First-principles data

According to GGA-PBE, Pt2Cu3Al5 in P4/mmm (-0.75% biaxial strain in the (001) plane) (remark: doubtful) has a density of states within about 0.2 eV of the Fermi energy of 0.281 states/eV per atom.
According to r²SCAN, W<sub>4</sub>Ag<sub>3</sub> in Fmm2 (uniaxial [001] strain of -3%) has a density of states within about 0.2 eV of the Fermi energy of 0.555 states/eV per atom, a strain energy of 10.51 meV/atom and a uniaxial stress (tension positive) of -6.851 GPa.